{"formula": "CuInSn2O6", "sg": "R3", "case": "-4.5% uniaxial strain parallel to [0001]", "xc": "DFT-r2SCAN", "volume [Å³ per atom]": 12.1}
{"formula": "Pd2CuIn", "sg": "P4/mmm", "xc": "PET-OMAD-S (machine-learned potential)", "volume [Å³ per atom]": 15.0}
{"formula": "CH4N2Te", "sg": "P2_12_12", "case": "P = 0.5 GPa", "xc": "MACE-MPA-0+D3(BJ) (machine-learned potential)", "remark": "doubtful: it relaxed to a cell whose proportions differ from the given one's by over 8%", "volume [Å³ per atom]": 12.1}
{"formula": "La2FePdGe4", "sg": "Amm2", "case": "FM state", "xc": "DFT-PBEsol", "volume [Å³ per atom]": 19.7}
{"formula": "TaTi5Fe2", "sg": "P-4m2", "xc": "PET-OMat-S (machine-learned potential)", "volume [Å³ per atom]": 15.1}
{"formula": "ZnIn2S2TeSe", "sg": "P1", "xc": "DFT-r2SCAN", "volume [Å³ per atom]": 27.6}
{"formula": "BiSb3S3", "sg": "R-3m", "case": "ε_biax = -2% in the (0001) plane", "xc": "r²SCAN+D3(BJ)", "volume [Å³ per atom]": 26.8}
{"formula": "Mo10B4AsP", "sg": "I422", "case": "-2% uniaxial strain parallel to [100]", "xc": "DFT-HSE06", "volume [Å³ per atom]": 12.3}